First-principles data

We ran r²SCAN+rVV10 on α-GeSe (Pnma, no. 62) and found that its net moment is 0.0 μB per atom.

We ran r²SCAN+rVV10 on trigonal LaGeI (P-3m1, no. 164) and found that its net moment is 0.0 μB per atom.

We ran rev-vdW-DF2 on orthorhombic AlNaCs2P2 (Ibam, no. 72) and found that its net moment is 0.0 μB per atom.

When hexagonal Ni6Si2B (P-62m, no. 189) is calculated with DFT (r2SCAN), the net moment is 0.0 μB per atom.

When rhombohedral Mo2ZnLi2N4 (R-3m, no. 166) is calculated with DFT-PBEsol, the net moment is 0.0 μB per atom.

We ran r²SCAN+rVV10 on rock-salt NaH and found that its net moment is 0.0 μB per atom.

We ran DFT (r2SCAN) on DyTi2O5 (Pbam) (remark: 4f moments left out) and found that its net moment is 0.0 μB per atom.

When tetragonal BaB2S4 (P4/nbm, no. 125) is calculated with DFT (r2SCAN), the net moment is 0.0 μB per atom.

We ran r²SCAN+rVV10 on orthorhombic CsGeBr3 (Cmcm, no. 63) and found that its net moment is 0.0 μB per atom.

When cubic Ac3Ra (Pm-3m, no. 221) is calculated with DFT-PBEsol, the net moment is 0.0 μB per atom.

When CsP2 (P21/m) is calculated with r²SCAN+rVV10, the net moment is 0.0 μB per atom.

When trigonal MoTaS4 (P3m1, no. 156) is calculated with r²SCAN+rVV10, the net moment is 0.0 μB per atom.

We ran DFT (r2SCAN) on rhombohedral BaCN2 (R3m, no. 160) and found that its net moment is 0.0 μB per atom.

We ran DFT (r2SCAN) on cubic AlCuNi2 (Fm-3m, no. 225) and found that its net moment is 0.1 μB per atom.

We ran r²SCAN+D4 on orthorhombic Si2CN4 (Aea2, no. 41) and found that its net moment is 0.0 μB per atom.

When monoclinic Th2SiP6O21 (P21, no. 4) is calculated with DFT (r2SCAN), the net moment is 0.0 μB per atom.

We ran DFT-PBEsol on monoclinic Ti2LaO5F (Cm, no. 8) and found that its net moment is 0.0 μB per atom.

When monoclinic PdCa3O4 (C2/m, no. 12) is calculated with r²SCAN+rVV10, the net moment is 0.0 μB per atom.

When tetragonal RuNaAs (P4/nmm, no. 129) is calculated with DFT-PBE, the net moment is 0.0 μB per atom.

We ran r²SCAN+rVV10 on hexagonal Mo3RbO9 (P6/mmm, no. 191) and found that its net moment is 0.0 μB per atom.

When monoclinic BeLiF3 (Cc, no. 9) is calculated with r²SCAN+rVV10, the net moment is 0.0 μB per atom.

We ran r²SCAN+rVV10 on monoclinic IrY3I3 (P21/m, no. 11) and found that its net moment is 0.0 μB per atom.

We ran DFT (r2SCAN) on Li2PdAg3 (P-3m1) and found that its net moment is 0.0 μB per atom.

We ran HSE06+D3 on orthorhombic SbNH2S (Immm, no. 71) and found that its net moment is 0.0 μB per atom.

When o-MgB12C2 is calculated with DFT (r2SCAN), the net moment is 0.0 μB per atom.

When Pd2CuIn (I4/mmm) is calculated with DFT-PBEsol, the net moment is 0.0 μB per atom.

When monoclinic Ca3YB3O9 (Cm, no. 8) is calculated with DFT (r2SCAN), the net moment is 0.0 μB per atom.

When RbN4Br (P4/mmm) is calculated with r²SCAN+rVV10, the net moment is 0.0 μB per atom.

We ran hybrid DFT (HSE06) on Hf3SnO8 (P2) and found that its net moment is 0.0 μB per atom.

We ran DFT (r2SCAN) on monoclinic Sn2NaSbS4 (Cm, no. 8) and found that its net moment is 0.0 μB per atom.

We ran PBE0 on monoclinic ordered Mg0.5Zn1.5TiO4 (C2/c, no. 15) and found that its net moment is 0.0 μB per atom.

When orthorhombic TiOCl2 (Imm2, no. 44) is calculated with r²SCAN+D4, the net moment is 0.0 μB per atom.